DFT results

We ran HSE06 hybrid DFT on a Re atom occupying an In lattice site in bixbyite indium oxide (lowest-energy structure taken separately for each charge) (remark: an unsure charge correction; not checked against measurements) and found that its pressure coefficient of the (+3/+2) transition level relative to the valence band maximum is -29 meV/GPa and its pressure coefficient of E_C − ε(+3/+2) is 66 meV/GPa.

When interstitial H next to interstitial H in rhombohedral LaAlO3 (R-3c) (in its lowest form at each charge) is calculated with HSE06 hybrid DFT (remark: rough, as the host's stress is far from linear; not checked against measurements), the pressure coefficient of the (+2/0) transition level relative to the valence band maximum is -1 meV/GPa and the pressure coefficient of E_C − ε(+2/0) is -8 meV/GPa.

We ran DD-r2SCAN on a Cd atom occupying a Si lattice site in α-quartz silica (lowest-energy structure taken separately for each charge) (remark: a doubtful state; depends on the cell's size; not checked against measurements) and found that its pressure coefficient of the (0/-1) transition level relative to the valence band maximum is 175 meV/GPa and its pressure coefficient of E_C − ε(0/-1) is -46 meV/GPa.